First-principles data

Q: What does RPBE-D3//r²SCAN+rVV10 give for acetic acid adsorbed on amorphous SiO2 with 4.1 Si-CH3 per nm² (coverage 0.69 per nm², intact) (remark: not checked against measurements; one small patch, and a learned potential made the glass; at best metastable, as a reacted form is lower in r2SCAN+rVV10)?
A: The ΔE<sub>ads</sub> (negative means binding) is -0.54 eV.

Q: What does r²SCAN+rVV10 give for the band of the bend of GeH bonded to three Ge (2 modes per cell) at the reacting site after the step SiH3* → SiH* + H2(g) (at two bonded surface atoms (Ge-SiH3 and Ge-H)) on otherwise H-covered Ge(110) (1.4 nm² cell) (remark: not checked against measurements; this method's intensities are noisy on Si and Ge, and weak ones by twofold or more; the product may have lower forms)?
A: The integrated IR absorption intensity per cell, polarised along the surface normal is 0.9 km/mol.

Q: What does transition-state theory on r²SCAN+rVV10 (no better than guessing on published processes) give for the initial uptake of MoCl5 after the inhibitor ethanol (100 Pa; a full layer wherever it stays) on bare Mo(110) vs. β-Si<sub>3</sub>N<sub>4</sub>(0001) (6.0 nm⁻² OH, 6.0 nm⁻² NH) (under 10 Pa of precursor) (remark: this method missed its lab check on sticking probabilities; first steps on ideal surfaces, not a film's selectivity; the slab has a lower form; this approach missed its lab check on selectivity; uptake on Mo(110) is rough; uptake on hydroxylated Si3N4 may be too high)?
A: The orders of magnitude in uptake-rate ratio, Mo(110) over hydroxylated Si<sub>3</sub>N<sub>4</sub>, at 400 °C is 4.8 and the orders of magnitude in uptake-rate ratio, Mo(110) over hydroxylated Si<sub>3</sub>N<sub>4</sub>, at 550 °C is 4.7.

Q: What does optB88-vdW//rev-vdW-DF2 give for TiBr<sub>3</sub>* dissociation into TiBr<sub>2</sub>* and Br* on the Si-terminated C49-TiSi<sub>2</sub>(021) surface (a < c < b) (remark: the same calculation in rev-vdW-DF2 missed its lab check; the surface itself rearranges)?
A: The reaction barrier measured from the adsorbed reactant is 0.59 eV.

Q: What does RPBE-D3//r²SCAN+rVV10 give for Hf(OMe)4 adsorbed on bare α-MoO3(010) (coverage 0.77 × 10¹⁴ cm⁻², molecular state) (remark: not checked against measurements; counts from the monomer, though the vapour can be largely dimers)?
A: The ΔE<sub>ads</sub> (negative means binding) is -0.33 eV.

Q: What does r2SCAN meta-GGA give for a Ga atom (bonded to 4 O; 3.00 Å from the defect) at interstitial H (charge -1; as H on metal; nearest metals Zn at 1.7 Å, In at 1.8 Å, Ga at 3.0 Å, Zn at 3.0 Å and Ga at 3.5 Å) in amorphous InGaZnO4 (cooled at 270 K/ps) (remark: such values missed their lab check; a learned potential made the glass; usually not the lowest form at this charge)?
A: The nuclear quadrupole coupling constant C_Q of ⁷¹Ga is 11.9 MHz and the quadrupolar asymmetry is 0.88.

Q: What does rev-vdW-DF2 on r²SCAN+rVV10 geometries give for the reaction Ti-O + H2O → Ti-OH + H-O of one molecule with one Ti-O bond in SrTiO<sub>3</sub> in the amorphous state (attack on Ti with 5 O ligands, at one bond of length 1.8 Å selected for a low TS, leaving O attached to 1 Ti and 3 Sr at 100°, 100° and 106° relative to the bond) (remark: barely checked against measurements; a learned potential made the glass; other bonds change too; probably about 0.2 eV too low, to judge by coupled cluster on molecules; the search is unsure in glasses with a metal; includes the molecule's move from another atom, where it may react more easily; the attacked bond doesn't fully break; a higher saddle may lie on the way)?
A: The energy barrier relative to the most stable pre-reaction complex at the bond is 0.34 eV.

Q: What does PBEsol + harmonic transition-state theory on rescaled r²SCAN geometries and vibrations give for O migration by the interstitial mechanism in TaN [P-62m] (on the way O takes a site of N and pushes that atom out, in the slowest direction, within the (001) plane) (remark: not checked against measurements; a lower path may have been missed)?
A: The log₁₀[D(100 °C)/(m² s⁻¹)] is -69.9, the log₁₀[D(400 °C)/(m² s⁻¹)] is -41.2, the log₁₀[D(800 °C)/(m² s⁻¹)] is -28.0, the apparent activation energy of the diffusion coefficient at 400 °C is 4.77 eV and the log10 D<sub>0</sub> (D<sub>0</sub> in m²/s, T = 400 °C) is -5.6.

Task: estimate the LDA on r²SCAN+rVV10 geometries result for an isolated Al<sub>2</sub>O<sub>3</sub>(001) slab of 6 cation layers built from the θ phase (C2/m) (lattice allowed to relax in the film plane, areas evaluated as cut, nothing adsorbed, axes of the 11.8 × 2.9 × 5.6 Å cell) (remark: not checked against measurements).
Answer: energy of the crystal that it was cut from relative to the bulk α (corundum, R-3c) phase 127.8 meV per cation

Task: estimate the DFT (PBEsol) result for vacancy-compensated Ba-doped Pca2₁ ZrO<sub>2</sub>, Ba on 3.12% of cation sites and vacancies on 1.56% of O sites (uniform cation-plane-crossing switching path through Pbcm (oxygen crosses), (001) film, ε<sub>biax</sub> = +3%, one quasirandom Zr<sub>31</sub>BaO<sub>63</sub> cell) (remark: the same calculation in r2SCAN+rVV10 missed its lab check; real films switch at far lower fields).
Answer: forward-switching intrinsic E<sub>c</sub>, from the steepest gradient of the energy–polarization path 14.1 MV/cm and intrinsic switching field from the maximum slope of the energy path, backward 14.1 MV/cm

Q: What does optB88-vdW//rev-vdW-DF2 give for MeCp adsorbed on Ru(0001) (remark: the same calculation in rev-vdW-DF2 missed its lab check)?
A: The formation energy ΔE<sub>f</sub> with respect to gaseous CH<sub>4</sub> and H<sub>2</sub> is 4.13 eV.

Task: estimate the binary-encounter-Bethe (BEB) theory on Hartree-Fock orbitals with an ωB97M-V threshold result for gaseous AlMe2(CH2Ph) (name: (benzyl)dimethylaluminium) (remark: not checked against measurements).
Answer: total cross section for ionization by electron impact at 70 eV 24.1 Å², total cross section for ionization by electron impact at 100 eV 23.2 Å², total cross section for ionization by electron impact at 200 eV 18.1 Å², total cross section for ionization by electron impact at 500 eV 10.5 Å² and total cross section for ionization by electron impact at 1000 eV 6.33 Å²

Q: What does RPBE at r²SCAN's lattice give for chlorine on the carbon site paired with nitrogen on the carbon site (Cl<sub>C</sub>–N<sub>C</sub>) in 4H-SiC [P6<sub>3</sub>mc] (4H polytype, charge 0, C1 symmetry, atom: the defect's N, with 3 Si as neighbours) (remark: the structure may be metastable in r2SCAN)?
A: The Einstein frequency along the stiffest axis (all other atoms fixed) is 780 cm-1.

Q: What does r2SCAN meta-GGA give for Pca21-phase HfO<sub>2</sub> doped with 6.25% La and 6.25% Y (cation-site basis) and containing 3.12% compensating O vacancies (O-site basis) (fully relaxed (zero stress), one Hf<sub>28</sub>La<sub>2</sub>Y<sub>2</sub>O<sub>62</sub> SQS realization, single ferroelectric domain, Voigt axes 1 ∥ long lattice vector and 3 ∥ P counted from fluorite) (remark: not checked against measurements)?
A: The C44 is 67 GPa, the C55 is 65 GPa and the C66 is 89 GPa.

Task: estimate the r²SCAN ΔSCF on r²SCAN+rVV10 geometries result for a Si atom (bonded to O and 3 C) of intact adsorbed SiMe3(OMe) on bare TiN(100) (coverage 0.86 per nm²) (remark: not checked against measurements).
Answer: initial-state part of the Si 2p3/2 shift (relative to Si bonded to O and 3 C in gaseous SiMe3(OMe), after adding the adsorbate-free surface's work function) 1.01 eV

Q: What does r²SCAN+rVV10 give for Ge-alloyed polar Pca2₁ ZrO<sub>2</sub> with Ge on 6.25% of cation sites (-2% biaxially strained (111) film, disorder represented by a single Zr<sub>30</sub>Ge<sub>2</sub>O<sub>64</sub> SQS, concerted polarization flip, polar and spacer layers exchanging roles)?
A: The volume per cation at the transition state is 33.45 Å3 and the computed energy band gap (at the transition state) is 4.49 eV.

Task: estimate the r2SCAN meta-GGA result for (110) cleavage of TiC [Fm-3m] (remark: this method missed its lab check; leaves out plastic flow and lattice trapping).
Answer: mode I critical stress intensity factor from the Griffith criterion, minimized over crack-front directions 1.65 MPa m^0.5 and ideally brittle (Griffith) mode I toughness, maximised over crack front orientation 1.67 MPa m^0.5

Task: estimate the B3LYP-D4/C-PCM with no outer waters result for aqueous [MoO2(C2H5O2)(OH)(H2O)] (distorted octahedral, singlet, ligand bound by 1 alcohol O and 1 alcohol OH, protonated at coordinated alcohol O; ligand, in any protonation state: ethylene glycol).
Answer: bond length from Mo to the ligand's alcohol O 1.924 Å, bond length from Mo to the ligand's alcohol OH 2.392 Å, Mo–O(oxido) bond length 1.708 Å, Mo–O(hydroxo) bond length 1.928 Å and length of the Mo–O(aqua) bond 2.429 Å

Task: estimate the HISS result for interstitial O in amorphous In-Ga-Zn oxide (In:Ga:Zn = 1:2:1) (at a site where it rests at charge 0 as a peroxide ion, with O bonded to Ga at 1.97 Å, Zn at 2.06 Å, and O bonded to In at 2.15 Å, In at 2.16 Å) (remark: a learned potential made the glass; not checked against measurements, and a related check on crystals missed; a single hole may be bound too weakly; one site in one model).
Answer: acceptor level (0/-1) below E<sub>c</sub> 0.42 eV, double acceptor level (-1/-2) below E<sub>c</sub> 1.97 eV, acceptor level (0/-1) above E<sub>v</sub> 3.29 eV and double acceptor level (-1/-2) above E<sub>v</sub> 1.75 eV

Task: estimate the RPBE//rev-vdW-DF2 result for Ni(dmap)2 adsorbed on Ni/Si-terminated NiSi(111) precovered with 2.6 Si per nm² (1.54 nm² cell, dmap: 1-dimethylamino-2-propoxide) (remark: the same calculation in rev-vdW-DF2 missed its lab check on clean surfaces).
Answer: binding energy to the surface (negative if bound) -0.30 eV

Task: estimate the rev-vdW-DF2 result for substitutional Ru at the Si site 3.8 Å below the Co/Si-terminated CoSi<sub>2</sub>(110) surface (remark: this method missed its lab check on pure metals).
Answer: formation energy of substitutional Ru on the Si site (referenced to the elemental solids) 0.85 eV

Q: What does HISS give for cadmium on the hafnium site (Cd<sub>Hf</sub>) in m-HfO<sub>2</sub> (total magnetic moment 0 μB for q = 0 and 1 μB for q = -1) (remark: a lower electronic state was found; one charge is never the lowest (negative U); one vibration describes it poorly; such values missed their lab check)?
A: The Huang–Rhys factor for lattice relaxation after the charge-state change -1 → 0, evaluated in charge state 0 is 38, the accepting-mode phonon energy ħΩ for charge state 0, along the 0/-1 configuration coordinate is 84 meV and the accepting-mode phonon energy ħΩ for charge state -1, along the 0/-1 configuration coordinate is 29 meV.

Task: estimate the rev-vdW-DF2 result for the reaction CHCCCHCHC* → CCHCHC* + CHC* on Rh(211) (remark: not checked against measurements).
Answer: energy change of the surface reaction, each species adsorbed on its own -0.69 eV

Task: estimate the r²SCAN-D4/SMD//B3LYP-D4 result for H<sub>3</sub>O⁺-assisted B–O bond scission by aqueous HF in the B(OH)<sub>2</sub>–OSi(OH)<sub>3</sub> cluster model of borosilicate glass (with 3 extra water molecules treated explicitly, 1 mol L⁻¹ preassembled etchant, via an associative pathway) (remark: this method missed its lab check).
Answer: overall free-energy barrier ΔG‡ (25 °C, largest climb from the reactants or any earlier minimum) 43.2 kJ mol⁻¹ and log10(k<sub>Eyring</sub>/s⁻¹) per bond at 25 °C with 1 mol/L pre-associated etchant 5.2